Task: estimate the GGA-PBE result for a neutral In-on-Al antisite in In2AlGaO6 (R3) (40-atom cell, from the pure elements) (remark: doubtful).
Answer: defect formation energy 3.80 eV

Q: What does r²SCAN give for the neutral Ga vacancy (site 3 of 4) in monoclinic In₂Ga₄AsSb₅ (Pm, #6) (24-atom supercell, referenced to the pure elements)?
A: The defect formation energy is 1.96 eV.

Q: What does GGA-PBEsol give for the neutral N vacancy in rhombohedral Hf₂Zr₂C₃N (R3̄m, #166) (32-atom supercell, referenced to the pure elements)?
A: The defect formation energy is 3.50 eV.

Task: estimate the r²SCAN result for neutral antisite Mo on the Al sublattice (next to 8 Al, 1 Mo and 3 Ti) in monoclinic TiMoAl₆ (C2/m, #12) (24-atom supercell, referenced to the pure elements).
Answer: defect formation energy 1.39 eV

Task: estimate the PET-OMAD-S (machine-learned potential) result for neutral antisite Hf on the Ti sublattice in orthorhombic ordered Hf₀.₅Ti₀.₅Si₂ (Amm2, #38) (30-atom supercell, referenced to the pure elements).
Answer: defect formation energy 0.16 eV

Task: estimate the r²SCAN result for a neutral In-on-Al antisite in ZnAlInSe4 (I-4) (35-atom cell, from the pure elements).
Answer: defect formation energy 0.86 eV

Task: estimate the LDA result for a neutral Sb vacancy (next to 6 Te) in a sheet of Sb2SeTe2 (35-atom cell, from the pure elements) (remark: doubtful).
Answer: defect formation energy 1.88 eV

Task: estimate the PBE+D3(BJ) result for the neutral W vacancy (site 1 of 2) in trigonal NbW₂MoS₈ (P3m1, #156) (36-atom supercell, referenced to the pure elements).
Answer: defect formation energy 6.02 eV

Task: estimate the r²SCAN result for the neutral Mn vacancy in cubic AuMn (Pm3̄m, #221) (32-atom host supercell, Mn-rich regime) (remark: doubtful: it includes the strain energy of another functional's geometry).
Answer: defect formation energy 0.94 eV

Q: What does PET-OMat-S (machine-learned potential) give for the neutral Bi vacancy in hexagonal NaBi₃ (P6₃/mmc, #194) (24-atom host supercell, Bi-rich regime) (remark: doubtful: it relaxed to a cell whose proportions differ from the given one's by over 8%)?
A: The defect formation energy is 0.12 eV.

Q: What does GGA-PBE give for a neutral Cl-on-Li antisite (next to 1 Br and 5 Cl) in Li4Cl3Br (Cmmm) (32-atom cell, from the pure elements)?
A: The defect formation energy is 4.50 eV.

Q: What does LDA give for neutral interstitial N in MgZn2-type ZrRe₂ (36-atom host supercell, Re-rich regime) (remark: doubtful: it includes the strain energy of another functional's geometry)?
A: The defect formation energy is -1.20 eV.

Q: What does RPBE give for the neutral Na vacancy (next to 1 Br and 5 Cl) in monoclinic Na₆Cl₅Br (C2/m, #12) (36-atom supercell, referenced to the pure elements) (remark: doubtful: it includes the strain energy of another functional's geometry)?
A: The defect formation energy is 4.48 eV.

Q: What does MACE-MPA-0 (machine-learned potential) give for neutral antisite Sn on the Ge sublattice in trigonal ordered Si₀.₅Ge₀.₂₅Sn₀.₂₅ (P3m1, #156) (36-atom supercell, referenced to the pure elements)?
A: The defect formation energy is 0.13 eV.

Q: What does r2SCAN+D3(BJ) give for neutral antisite Nb on the Mo sublattice (next to 3 S and 3 Se) in monoclinic NbMo₃S₄Se₄ (Pm, #6) (24-atom supercell, referenced to the pure elements)?
A: The defect formation energy is -0.59 eV.

Task: estimate the SevenNet-0 (machine-learned potential) result for a neutral P interstitial in monoclinic Al₃InPAs₃ (Pm, #6) (32-atom supercell, referenced to the pure elements).
Answer: defect formation energy 1.68 eV

Task: estimate the GGA-PBEsol result for the neutral Mg vacancy in orthorhombic MgScB₄ (Pmmm, #47) (24-atom supercell, referenced to the pure elements).
Answer: defect formation energy 2.95 eV

Q: What does GGA-PBEsol give for a neutral As vacancy in Nb2CAs MAX phase (P63/mmc) (32-atom cell, from the pure elements)?
A: The defect formation energy is 2.48 eV.

Q: What does r²SCAN give for the neutral Se vacancy (site 1 of 6) in a sheet of BiSb₃Se₆ (20-atom supercell, referenced to the pure elements) (remark: doubtful: it includes the strain energy of another functional's geometry)?
A: The defect formation energy is 1.61 eV.

Task: estimate the GGA-PBE result for neutral antisite Te on the P sublattice (next to 4 Ti and 2 Zr) in a sheet of TiZrPTe₂ (20-atom supercell, referenced to the pure elements).
Answer: defect formation energy 1.68 eV

Q: What does GGA-PBEsol give for neutral antisite Sb on the Al sublattice (site 1 of 3) in triclinic In₂Al₃SbAs₄ (P1, #1) (30-atom supercell, referenced to the pure elements) (remark: doubtful: it includes the strain energy of another functional's geometry)?
A: The defect formation energy is 1.75 eV.

Q: What does GGA-PBEsol give for the neutral Hf vacancy in cubic Hf₄Co₇Ge₆ (Im3̄m, #229) (34-atom supercell, referenced to the pure elements)?
A: The defect formation energy is 3.31 eV.

Task: estimate the LDA result for the neutral Sc vacancy (site 2 of 3) in hexagonal MgSc₇ (P6̄m2, #187) (24-atom host supercell, Sc-rich regime).
Answer: defect formation energy 1.63 eV

Q: What does r²SCAN give for the neutral Si vacancy (next to 1 Ge and 3 Si) in triclinic Sn₆Ge₃Si₅ (P1, #1) (28-atom supercell, referenced to the pure elements)?
A: The defect formation energy is 2.07 eV.